Computed values

HISS + transition-state theory with r²SCAN prefactors run on interstitial H in amorphous InGaZnO4 (cooled at 3 K/ps), 168-atom sample no. 6 (remark: a learned potential made the glass; the activation energy is too high, to judge by measurements) finished: log10 D (cm²/s) at 100 °C, q = +1 = -21.3, log10 D (cm²/s) at 200 °C, q = +1 = -17.1, log10 D (cm²/s) at 300 °C, q = +1 = -14.4, log10 D (cm²/s) at 400 °C, q = +1 = -12.5